First-principles data

Task: estimate the r2SCAN+rVV10 result for CsLiCaCl4 (P21/m).
Answer: E_f -2.47 eV/atom

Task: estimate the r2SCAN+U result for Ba2MgFe2B2P4O18 (P-1).
Answer: mh* along a 17 m_0

Q: What does r2SCAN+rVV10 give for BaHfBi2 (R-3m, #166)?
A: The resistivity–mean free path product along the worst axis is 76.3 ×10⁻¹⁶ Ω m².

Task: estimate the DFT-HSE06 result for GdFeON (Pca21).
Answer: theoretical electronic band gap 2.74 eV

Q: What does DFT-r2SCAN give for the 193Ir Mössbauer parameters of Rh3IrB3 (R-3, #148)?
A: The chemical isomer shift of Ir relative to iridium metal is -0.46 mm/s.

Q: What does DFT-r2SCAN give for SrCo3B2 (P6/mmm, #191)?
A: The partial DOS of Sr 4d states at EF per eV and Sr atom is 0.19, the partial DOS of Co 3d states at EF per eV and Co atom is 0.43 and the partial DOS of B 2p states at EF per eV and B atom is 0.15.

Task: estimate the DFT-r2SCAN result for ScMgIn6 (P4/mmm, #123).
Answer: partial DOS of Sc 3d states at EF per eV and Sc atom 1.14, partial DOS of In 5s states at EF per eV and In atom 0.14 and partial DOS of In 5p states at EF per eV and In atom 0.31

Q: What does r2SCAN+rVV10 give for Cs2Na2USe4 (C2/m)?
A: The magnitude of CQ(Na) is 0.987 MHz and the highest Na NQR frequency is 0.494 MHz.

Q: What does r2SCAN+rVV10 give for Zr2Te3 (R-3, #148)?
A: The partial DOS of Zr 4d states at EF per eV and Zr atom is 0.90, the partial DOS of Te 5s states at EF per eV and Te atom is 0.005 and the partial DOS of Te 5p states at EF per eV and Te atom is 0.081.

Task: estimate the r2SCAN+rVV10 result for C32H28N4NiO8 (P-1, #2).
Answer: E_f -0.27 eV/atom

Q: What does r2SCAN+rVV10 give for C14H14IMnO6 (P2_1, #4)?
A: The mean atomic volume is 10.7 Å^3/atom.

Q: What does DFT-HSE06 give for SrAl2Te4 (I4/m, #87)?
A: The theoretical lowest direct bandgap is 2.80 eV, the theoretical Eg^SOC is 2.07 eV and the theoretical direct gap Eg,dir with spin-orbit coupling included is 2.77 eV.